DFT results

## Ga4Au2PdCa (space group R-3m)
DFT-r2SCAN results
NN Au–Ga separation: 2.52 angstrom
NN Pd–Ga separation: 2.57 angstrom
NN Ca–Au separation: 3.16 angstrom

## Y8AuSe4S3 (space group R-3m)
DFT-r2SCAN results
NN Y–S separation: 2.78 angstrom
NN Y–Au separation: 2.82 angstrom
NN Y–Se separation: 2.90 angstrom

## Mg2Pt5Cu (space group I4/mmm)
DFT-r2SCAN results
NN Mg–Pt separation: 2.74 angstrom
NN Pt–Cu separation: 2.74 angstrom
distance between nearest platinum atoms: 2.74 angstrom

## C8H2CrN2O5 (space group C2/c)
r2SCAN+rVV10 results
NN C–H separation: 1.09 angstrom
NN C–O separation: 1.14 angstrom
NN C–N separation: 1.17 angstrom
NN Cr–C separation: 1.87 angstrom

## RhNiBO5 (space group P-1)
r2SCAN+U results
NN B–O separation: 1.47 angstrom
NN Rh–O separation: 1.86 angstrom
NN Ni–O separation: 1.91 angstrom

## Ti6BBi2 (space group P-62m)
DFT-r2SCAN results
NN Ti–B separation: 2.37 angstrom
NN Ti–Bi separation: 2.88 angstrom

## RbCe2Se3 (space group P63/mmc)
r2SCAN+rVV10 results
NN Ce–Se separation: 2.97 angstrom
NN Rb–Se separation: 3.42 angstrom

## VTi3C3 (space group Cmcm)
DFT-r2SCAN results
NN V–C separation: 1.96 angstrom
NN Ti–C separation: 2.08 angstrom

## Ba2CuTaO6 (space group Fm-3m)
DFT-r2SCAN results
NN Ta–O separation: 1.99 angstrom
NN Cu–O separation: 2.04 angstrom
NN Ba–O separation: 2.85 angstrom

## CsCeTa2O7 (space group P4/mmm)
r2SCAN+U results
NN Ta–O separation: 1.78 angstrom
NN Ce–O separation: 2.67 angstrom
NN Cs–O separation: 3.22 angstrom

## C14H4N4O2S2 (space group P21/c)
r2SCAN+rVV10 results
NN C–H separation: 1.08 angstrom
NN C–O separation: 1.22 angstrom
NN C–N separation: 1.34 angstrom
distance between nearest carbon atoms: 1.37 angstrom
NN N–S separation: 1.61 angstrom

## RhCoCr2 (space group I4/mmm)
DFT-r2SCAN results
NN Co–Rh separation: 2.59 angstrom
distance between nearest chromium atoms: 2.59 angstrom

## ordered Mg0.5Hg0.5Se (space group Pmn21)
r2SCAN+rVV10 results
NN Mg–Se separation: 2.56 angstrom
NN Hg–Se separation: 2.65 angstrom

## C16H10Br2O3 (space group P-1)
r2SCAN+rVV10 results
NN C–H separation: 1.08 angstrom
NN C–O separation: 1.21 angstrom
distance between nearest carbon atoms: 1.35 angstrom
NN C–Br separation: 1.89 angstrom

## FeNaS2 (space group C2/m)
r2SCAN+rVV10 results
NN Fe–S separation: 2.22 angstrom
NN Na–S separation: 2.78 angstrom

## Pt6Co2Fe (space group Fmmm)
DFT-r2SCAN results
NN Co–Pt separation: 2.64 angstrom
NN Fe–Pt separation: 2.64 angstrom

## InPd2Ca (space group Fm-3m)
DFT-r2SCAN results
NN Ca–Pd separation: 2.91 angstrom
NN Pd–In separation: 2.91 angstrom

## PtFe5 (space group Cmmm)
DFT-r2SCAN results
distance between nearest iron atoms: 2.48 angstrom
NN Fe–Pt separation: 2.55 angstrom

## HfScSi4 (space group Amm2)
DFT-r2SCAN results
distance between nearest silicon atoms: 2.37 angstrom
NN Hf–Si separation: 2.71 angstrom
NN Sc–Si separation: 2.71 angstrom

## HoCo3Cu2 (space group P6/mmm)
DFT-r2SCAN results
distance between nearest cobalt atoms: 2.42 angstrom
NN Co–Cu separation: 2.48 angstrom
NN Ho–Cu separation: 2.80 angstrom

## Ni2Y5Ge (space group I4/mcm)
DFT-r2SCAN results
distance between nearest nickel atoms: 2.69 angstrom
NN Y–Ni separation: 2.86 angstrom
NN Y–Ge separation: 3.17 angstrom

## Pd3Sr5 (space group I4/mcm)
DFT-r2SCAN results
distance between nearest palladium atoms: 2.76 angstrom
NN Sr–Pd separation: 3.21 angstrom

## TlMg2In2Cl7 (space group C2/m)
r2SCAN+rVV10 results
NN Mg–Cl separation: 2.45 angstrom
NN In–Cl separation: 3.04 angstrom
NN Tl–Cl separation: 3.45 angstrom

## Ag4GeO5 (space group I4)
DFT-r2SCAN results
NN Ge–O separation: 1.82 angstrom
NN Ag–O separation: 2.20 angstrom

## NbZrO4 (space group P21/c)
DFT-r2SCAN results
NN Nb–O separation: 2.01 angstrom
NN Zr–O separation: 2.08 angstrom

## Am6MnSi2S14 (space group P3)
DFT-r2SCAN results
NN Si–S separation: 2.08 angstrom
NN Mn–S separation: 2.48 angstrom
NN Am–S separation: 2.77 angstrom

## Mn3NaRb2F12 (space group P-1)
r2SCAN+U results
NN Mn–F separation: 1.82 angstrom
NN Na–F separation: 2.25 angstrom
NN Rb–F separation: 2.79 angstrom

## RhCoMn2Ti2Si2 (space group P-4m2)
DFT-r2SCAN results
NN Mn–Si separation: 2.48 angstrom
NN Ti–Co separation: 2.48 angstrom
NN Ti–Mn separation: 2.48 angstrom
NN Rh–Si separation: 2.52 angstrom

## ordered Zr0.5Ti0.5As (space group P63mc)
DFT-r2SCAN results
NN Ti–As separation: 2.54 angstrom
NN Zr–As separation: 2.68 angstrom

## GdBiF6 (space group Amm2)
DFT-r2SCAN results
NN Bi–F separation: 2.27 angstrom
NN Gd–F separation: 2.34 angstrom

## Mo2V3B6 (space group Cmmm)
DFT-r2SCAN results
distance between nearest boron atoms: 1.71 angstrom
NN V–B separation: 2.26 angstrom
NN Mo–B separation: 2.28 angstrom

## W3Ti (space group Fm-3m)
DFT-r2SCAN results
NN Ti–W separation: 2.74 angstrom
distance between nearest tungsten atoms: 2.74 angstrom